Computed values

Formula & Space group & Method & Result \\
\hline
Zn$_3$Ho$_2$Ca(111) & P4/mmm & r2SCAN & vacuum work function 3.2 eV \\
KSn4Se8 & R-3m & r²SCAN+rVV10, Reuss's bound at 300 K & bulk modulus (Reuss bound) at 300 K calculated with r²SCAN 11.9 GPa \\
triclinic nickel metavanadate & - & r²SCAN+U & crystal density 4.36 g/cm^3; signed distance to the hull of all other phases (positive above) 0 meV atom⁻¹ \\
ordered Mg$_{0.5}$Cd$_{0.5}$Zr & P4mm & r2SCAN & average volume per atom 22 Å3/atom \\